In experiments on P4O10 (trigonal, metastable molecular, R3c), the formation enthalpy is -2990 kJ/mol (298.15 K).
Q: What does r²SCAN give for o'-P2O5?
A: The formation energy is -2.12 eV/atom.

Q: What does r²SCAN give for Ni4Pd13Sn3 (space group P4/mmm)?
A: The formation energy is -0.27 eV/atom.

Q: What does r²SCAN give for Ir(OH)3 (space group P2_12_12_1)?
A: The formation energy is -0.91 eV/atom.

Experiment gives SnSe (Pnma) a formation enthalpy of -21.5 kcal/mol (298 K).
Task: estimate the vdW-DF3-opt2 result for rock-salt SnSe (space group Fm-3m).
Answer: formation energy -0.46 eV/atom

Q: What does r²SCAN give for LaCo9Si4 (space group I4/mcm)?
A: The formation energy is -0.39 eV/atom.

Q: What does HSE06 give for K2TbNb5O15 (space group P4/mbm)?
A: The formation energy is -2.81 eV/atom.

Q: What does r2SCAN+U give for MnIrO4 (space group Cmmm)?
A: The formation energy is -1.43 eV/atom.

Task: estimate the r²SCAN result for Zn3CoTaN4 (space group P1).
Answer: formation energy -0.38 eV/atom

Q: What does r²SCAN give for Zr7B8N3 (space group R3m)?
A: The formation energy is -1.34 eV/atom.

Experiment gives TiO2 (phase not stated) a formation enthalpy of -944.7 kJ/mol (298 K).
Q: What does r²SCAN give for TiO2-II?
A: The formation energy is -3.32 eV/atom.

Task: estimate the r²SCAN result for V2Pd2N (space group R-3m).
Answer: formation energy -0.67 eV/atom

Task: estimate the r²SCAN result for YTa3N6 (space group P2_1/m).
Answer: formation energy -1.44 eV/atom

Q: What does r²SCAN give for IrSiO4 (space group P2_1)?
A: The formation energy is -1.91 eV/atom.

Q: What does r²SCAN give for AlSeF7 (space group P1)?
A: The formation energy is -2.68 eV/atom.

Task: estimate the r2SCAN+rVV10 result for K4Mg2OsTaO6F6 (space group P3m1).
Answer: formation energy -2.84 eV/atom

Task: estimate the r2SCAN+rVV10 result for Ca4AuSb3 (space group Cc).
Answer: formation energy -1.07 eV/atom

Task: estimate the r²SCAN result for FePdSb4 (space group P2_12_12).
Answer: formation energy -0.14 eV/atom

Q: What does r²SCAN give for TcAu2Tl5 (space group P321)?
A: The formation energy is 0.03 eV/atom.

Q: What does r2SCAN+rVV10 give for ZnNi3S4 (space group Pca21)?
A: The formation energy is -0.56 eV/atom.

Q: What does r2SCAN+rVV10 give for VTe2 (space group Pnnm)?
A: The formation energy is -0.53 eV/atom.

Task: estimate the r²SCAN result for AuAlSi2 (space group P2_1/m).
Answer: formation energy -0.17 eV/atom

Q: What does r²SCAN give for Pb2Fe2O5 (space group Pbcn)?
A: The formation energy is -1.40 eV/atom.

Task: estimate the r²SCAN result for LaCm3Co8 (space group P-4m2).
Answer: formation energy -0.01 eV/atom

Q: What does r²SCAN give for Cr3FeNiSiC (space group F-43m)?
A: The formation energy is -0.15 eV/atom.